Simulation summary

Task: estimate the HSE06 hybrid DFT result for monoclinic ordered In0.25Al0.75Sb0.5As0.5 in Cm ((010) biaxial strain, ε = +1.6%).
Answer: calculated direct band gap 0.430 eV, energy relative to the unstrained structure 5.402 meV/atom and mean biaxial stress (tension positive) 1.950 GPa